Computed values

Calculations on the band of the Mo-F stretch of F bonded to Mo (mixed with the bend of OH bonded to two Al; the lower in wavenumber of 2 such; one mode per cell) at the reacting site after the step O-H* + MoF6 → O-MoF5* + HF on (0001)-oriented α-Al2O3 with a hydroxylated surface (15.3 bridging OH sites/nm²) (1.4 nm² cell) with r2SCAN+rVV10 (remark: such values missed their lab check in r2SCAN+rVV10; the product may have lower forms; less sure, as it couples to atoms that were held) yield a harmonic wavenumber of 575 cm-1.

Calculations on SrPtIn4 (Cmcm) (r2SCAN structure, axes a < c < b) with HSE06 + Boltzmann transport with a constant mean free path (remark: the same calculation in r2SCAN missed its lab check) yield an apparent carrier density from the size of the mean Hall coefficient at 295 K of 6.65 ×10²² cm⁻³ and a Hall mobility at 295 K per nm of mean free path of 0.522 cm²/(V s).

With r²SCAN, we obtain for the Al-terminated θ-CuAl2(110)/Al2-terminated θ-CuAl2(110) interface with 14.7 × 10¹⁴ O atoms/cm² (listed from the bottom up, close-packed rows parallel) (remark: an idealized interface; a lower structure may exist) a shortest O-Al distance of 1.79 Å and a shortest O-Cu distance of 3.04 Å.

Calculations on adsorbed CO on a hydroxylated wurtzite ZnO(10-10) slab with 3.0 terminal OH, 3.0 bridging OH and 3.0 H2O per square nanometre (coverage 0.75 per nm², reacted: CHO2 (with OH from the surface, on Zn)) with RPBE-D3//r2SCAN+rVV10 (remark: not checked against measurements; other products may be lower) yield a reactive adsorption energy from the gas (negative if exothermic) of -0.21 eV.

With a collision-limit estimate on PBE0-D3(BJ), we obtain for the gas-phase reaction [Cu(Me-amd)]2 → 2 Cu(Me-amd) (Me-amd: N,N'-dimethylacetamidinato) (remark: not checked against measurements) a log10 of an upper bound on the high-pressure rate constant in s⁻¹ (200 °C) of -24.0, a log10 of an upper bound on the high-pressure rate constant in s⁻¹ (300 °C) of -16.1 and a log10 of an upper bound on the high-pressure rate constant in s⁻¹ (400 °C) of -10.5.

With optB88-vdW//PBE0-D3(BJ), we obtain for the gas-phase reaction Al(N(CH3)2)2F → Al(N(CH3)2)(CH3N)F + CH3 (remark: not checked against measurements) a reaction enthalpy at 298 K of 350.0 kJ/mol.

Calculations on the gas-phase ion-pair dissociation e⁻ + RuH4 → RuH3⁺ (rearranged) + H⁻ + e⁻ with B2GP-PLYP-D3(BJ)//ωB97X-D3(BJ) (remark: not checked against measurements) yield a thermochemical threshold energy at 0 K of 10.17 eV.

With r2SCAN with semicore states, we obtain for an O atom (bonded to 2 In and 1 Ga at 1.81 to 2.45 Å) in amorphous 2:2:1 indium-gallium-zinc oxide (defect-free, quenched sample 6) (remark: such values missed their lab check; a learned potential made the glass) a quadrupole coupling C_Q of ¹⁷O of 4.53 MHz.

With LC-ωPBE-D3(BJ)/SMD//B3LYP-D4 with no outer waters, we obtain for the aqueous equilibrium [AsO2(OH)2]⁻ + H3PO4 ⇌ [As(HPO4)(OH)4]⁻ (ligand, in any protonation state: phosphate) (remark: not checked against measurements, and ωB97M-V/SMD's mean absolute error on binding constants is 8.1 log units) a log10 of the equilibrium constant at 25 °C of 1.8.

Calculations on a free-standing (110) film of 8 cation layers cut from monoclinic (P21/c) HfO2 (at +3% biaxial strain, bare) with r2SCAN+rVV10 (remark: not checked against measurements) yield a mean bond length of O bound to 2 cations (at the surface) of 1.98 Å, a mean Bader charge of O bound to 2 cations (at the surface) of -1.25 e, a mean bond length of O bound to 3 cations (at the surface) of 2.13 Å and a mean Bader charge of O bound to 3 cations (at the surface) of -1.31 e.

With PBEsol, we obtain for wurtzite AlN with Y on 8.33% of the cation sites ((0001) film at -1% biaxial strain, one quasi-random Al44Y4N48 cell) (remark: not checked against measurements) a static permittivity perpendicular to c (at fixed strain) of 8.84 and a static permittivity along c (at fixed strain) of 10.67.

With HSE06, we obtain for Ta2Se8I (I422) (r2SCAN structure) (remark: without dispersion, so weakly bound layers or chains may lie too far apart; this method found a gap on its coarse mesh, which may be false) a mean Fermi velocity of 6.42 ×10⁵ m/s.